DFT results

[RPBE] Lu1 Os1 Si1 (Pnma, No. 62), (101) surface plane: ΔE_ads of undissociated N2 at the RPBE level = -0.83 eV
[the learned potential PET-MAD, at its own relaxed structure and not DFT's] Bi1 Li2 Nb1 O6 (R3, No. 146): MLIP-relaxed volume = 11.71 A^3/atom, formation energy from a machine learning potential at its own optimized geometries = -1.986 eV/atom, machine-learned force field energy above the hull of competing phases at MLFF-optimised geometries = 104 meV atom⁻¹
[VASP (PBE+U)] Na–S complex in Al32In4N36: trap level above the valence band edge = 1.560 eV, log10 of the hole-capture rate coefficient = -9.72 cm³/s, DLTS T_max = 799 K, coefficient of radiative electron capture = 0.0724 10⁻¹³ cm³/s
[DFT (r2SCAN)] boron phosphide (P3m1, No. 156): enthalpy of formation = -0.48 eV/atom [experiment: BP (cubic, F-43m): formation enthalpy -115.5 kJ/mol, or -0.5985 eV/atom (298 K)]